{"compound": "α-PbO₂", "space_group": "Pbcn", "system": "In substituting for Pb (In(Pb)), 1 of 8 replaced", "method": "PBEsol+SOC", "net spin moment of the cell [μB]": 1.058, "largest spin moment on one atom [μB]": 0.361, "largest orbital moment on one atom, in size [μB]": 0.003}
{"compound": "Ba2Zn2GeSn", "space_group": "P-6m2", "system": "Ga substituting for Sn, 1 in 4", "method": "DFT (r2SCAN)", "lattice constant a [Å]": 4.528, "lattice constant c [Å]": 9.928, "mean distance from the doped site to its 3 nearest neighbours [Å]": 2.484, "change in volume per atom [%]": -1.175}
{"compound": "Mg2ScPd3", "space_group": "P4/mmm", "method": "r2SCAN+SOC", "density of states within about 0.4 eV of the Fermi level [states/eV per atom]": 0.425}
{"compound": "zirconium titanium nitride (ZrTiN)", "space_group": "C2/m", "system": "(010) slab, 6.3 Å thick", "method": "PET-OMat-S (machine-learned potential)", "surface energy [J/m2]": 2.04}
{"compound": "cesium vanadium fluoride (Cs₂VF₄)", "space_group": "I4/mmm", "system": "(001) slab, 21.9 Å thick", "method": "DFT-PBEsol", "remark": "not the ground state; doubtful: the k-mesh, or the interpolation on it, may be too coarse", "largest spin moment on one atom [μB]": 2.333}
{"compound": "Sb6S4Te5", "space_group": "Cm", "system": "sheet, 1 layer", "method": "r2SCAN+rVV10+SOC", "remark": "doubtful: it includes the strain energy of another functional's geometry", "formation energy [eV/atom]": -0.12}
{"compound": "Ga₆PAs₅", "space_group": "Cm", "system": "(010) slab, 6.0 Å thick", "method": "PBEsol+D3(BJ)", "ionization energy [eV]": 5.15}
{"compound": "MgMnRh2", "space_group": "P4/mmm", "system": "Cr substituting for Mn, 1 in 8", "method": "optB88-vdW", "density of states within about 0.4 eV of the Fermi level [states/eV per atom]": 0.701, "spin polarisation near the Fermi level [%]": -5.10, "net spin moment of the cell [μB]": 0.814, "largest spin moment on one atom [μB]": 3.431}
{"compound": "Ba5Pt2In", "space_group": "Fmmm", "system": "neutral Ba vacancy (14-fold site), 32-atom cell, from the pure elements", "method": "hybrid DFT (HSE06)", "remark": "doubtful: it includes the strain energy of another functional's geometry", "formation energy [eV]": 0.25}
{"compound": "wurtzite AlP", "space_group": "P63mc", "system": "(11-20) surface, 15.4 Å film", "lab value": "bulk AlP (F-43m): smallest direct gap = 3.6 eV (298 K, at zone centre)", "method": "HSE06@PBE", "calculated smallest direct gap [eV]": 2.666}
{"compound": "Y8CP3S4", "space_group": "R-3m", "system": "neutral S vacancy (site 1 of 2), 32-atom cell, from the pure elements", "method": "DFT-PBEsol", "formation energy [eV]": 4.48}
{"compound": "cadmium mercury zinc selenide (CdHg₃ZnSe₅)", "space_group": "Imm2", "system": "(100) slab, 8.5 Å thick", "method": "DFT (r2SCAN)", "electron affinity [eV]": 4.56}